compound; symmetry; case; theory; remark; result
lone Cu ad-atom on Ir(100); -; -; DFT (PBEsol); the same calculation in r2SCAN+rVV10 missed its lab check on metal adatoms; Eb of the adatom relative to the free atom (negative = bound) -4.354 eV
bare Co(0001); -; ordered monolayer of the thiol C2H6S (R-SH → RS* + ½ H2, R = ethyl), 3.81 molecules per nm², 1 per cell; optB88-vdW on rev-vdW-DF2 geometries; not checked against measurements; monolayer formation energy per molecule from the uncoated substrate and the vapor (negative values favorable) -1.78 eV
gas-phase dissociative electron attachment e⁻ + Te(OMe)2 → Te(OMe)⁻ + OCH3; -; -; CCSD(T)//ωB97X-D3(BJ); not checked against measurements; 0 K thermochemical threshold energy 0.57 eV
interstitial O in amorphous In-Ga oxide (In:Ga = 2:1); -; at a site where it rests at charge 0 as a peroxide ion, with O bonded to In at 2.18 Å, In at 2.23 Å, In at 2.26 Å, and O bonded to In at 2.17 Å, In at 2.43 Å, In at 2.56 Å; r2SCAN meta-GGA; "a learned potential made the glass; not checked against measurements, and a related check on crystals missed; a single hole may be bound too weakly; one site in one model"; effective correlation energy U -0.57 eV
4H-carborundum; -; H_{i}–Mg_{Si}, 4H polytype, charge -1, Cs symmetry, local vibrational mode: the highest of 3, mainly a stretch of C-H; r2SCAN meta-GGA; rough, as the stretch pulls hard on its neighbours; "H→D isotope shift of the defect's harmonic vibrational frequency -843.1 cm^-1; ν(H)/ν(D) (harmonic, H → D at the defect) 1.369; ¹²C→¹³C isotope shift of the harmonic frequency for one C atom 1.09 Å from the defect's H -7.7 cm^-1"
FeI2⁺ → FeI⁺ + I (gas phase); -; -; ωB97M-V//ωB97X-D3(BJ); "not checked against measurements; includes a large, rough spin-orbit shift; unsure, as CCSD(T) disagrees; a ground state's spin is unsure"; dissociation energy D_0 1.39 eV
InP (indium monophosphide); F-43m; under (111)[11-2] shear, all other stress components relaxed; r2SCAN meta-GGA; -; "interatomic distance of the most elongated In-P neighbor pair at 17.5% applied shear strain 2.577 Å; interatomic distance of the most elongated In-P neighbor pair at 21% applied shear strain 2.585 Å; interatomic distance of the most elongated In-P neighbor pair at 24.5% applied shear strain 2.593 Å; interatomic distance of the most elongated In-P neighbor pair at 28% applied shear strain 2.602 Å; interatomic distance of the most elongated In-P neighbor pair at 31.5% applied shear strain 2.612 Å; interatomic distance of the most elongated In-P neighbor pair at 35% applied shear strain 2.622 Å"
YAG (Y3Al5O12); Ia-3d; Zr on Al's site, on the 16a site with 6 O neighbours at a mean 1.92 Å, in the growth that favours it most, with chemical potentials relative to the elements of -0.78 eV for Zr and -0.53 eV for Al; r²SCAN with HSE06 band edges; not checked against measurements; "E_f(q = +1, EF = E_VBM) -3.99 eV; E_f(q = -1, EF = E_VBM) 7.77 eV; E_form (EF at midgap) -0.86 eV"
aqueous [Cr(OH)3(H2O)3] complex; -; S = 3/2 state in an octahedral environment; B3LYP-D4/C-PCM with no outer waters; -; highest normal-mode frequency (harmonic) 3819 cm^-1
SiMe3(OMe) adsorbed on bare NiAl(110); -; coverage 1.08 per nm², intact; r²SCAN+rVV10; this method missed its lab check; adsorption energy E_ads (negative = exothermic) -0.73 eV
alpha-beryllium monoxide; -; point defect Zn_{i}; HSE06 hybrid DFT; "a lower state may be missing; the guest may have taken a host atom's site; this method missed its lab check on levels"; "zero-phonon energy for hole capture at a centre of charge +1 5.65 eV; reorganisation energy λ for hole capture by a centre of charge +1 1.75 eV; Eem (radiative h⁺ capture, initial charge +1) 3.90 eV; emission FWHM at 300 K for hole capture in charge state +1 0.98 eV"
Al2O3 (amorphous); -; reaction Al-O + H2 → Al-H + H-O of one molecule with one Al-O bond, single typical site: bond length 1.83 Å, Al under attack with 5 O neighbors, departing O with 3 Al neighbors and angles to the bond of 98° and 107°; transition-state theory on r²SCAN+rVV10; "not checked against measurements; a learned potential made the glass; may be several orders of magnitude too high; the search is unsure in glasses with a metal; no tunnelling or back reaction"; log10 of the reaction rate per bond in s⁻¹ at 25 °C, in equilibrium with the gas at 1 bar -39.8
vacuum-separated HfO2 (001) slab containing 6 cation planes and constructed from the tetragonal structure (space group P42/nmc); -; orientation referred to a 3.6 Å × 3.6 Å × 5.2 Å cell, in-plane strain εxx = εyy = -3%, uncovered faces; r²SCAN+rVV10; not checked against measurements; "average bond length d_avg of surface O coordinated to 2 metal atoms 1.99 Å; average bond length d_avg of surface O coordinated to 4 metal atoms 2.20 Å"
pseudomorphic ruthenium on face-centred cubic cobalt (110); -; -; RPBE; the same calculation in r2SCAN+rVV10 missed its lab check on wetting; "incremental formation energy per atom of layer 1 vs. unstrained bulk metal (negative values indicate wetting) 0.56 eV; energy change per atom on transferring metal from its unstrained bulk to monolayer 2 0.38 eV; energy change per atom on transferring metal from its unstrained bulk to monolayer 3 0.54 eV; excess surface energy of the monolayer-covered substrate over the bare substrate, bulk-metal reference 0.99 J m⁻²; energy released per atom on forming the first monolayer from free gas-phase atoms (positive if exothermic) 5.42 eV; energy per film atom to move the first monolayer from on top of the substrate to just below its top layer -0.03 eV"
surface step CH3C(C)C(C)CH2* + O* → CH2C(C)C(C)CH2* + OH* on the (10-15) face of ruthenium; -; -; harmonic transition-state theory on optB88-vdW//rev-vdW-DF2; the same calculation in rev-vdW-DF2 missed its lab check on barriers; "lg(kf/s⁻¹) at 200 °C, site-normalised, unit coverages -2.5; lg(kf/s⁻¹) at 300 °C, site-normalised, unit coverages 0.1; lg(kf/s⁻¹) at 400 °C, site-normalised, unit coverages 2.0; common logarithm of the rate constant of the back reaction in s⁻¹ per site, at 300 °C and unit coverages 2.2"
underdense amorphous InGaZnO4 of density 5.53 g/cm³; -; "O atom (bonded to 1 In and 2 Ga; 3.90 Å from the defect) at interstitial H (charge -1; as H on metal; nearest metals Zn at 1.6 Å, Ga at 2.0 Å, Zn at 3.0 Å, Zn at 3.1 Å and In at 3.2 Å)"; HSE06 on r²SCAN geometries; "such values missed their lab check; a learned potential made the glass; usually not the lowest form at this charge"; nuclear quadrupole coupling constant C_Q of ¹⁷O 4.89 MHz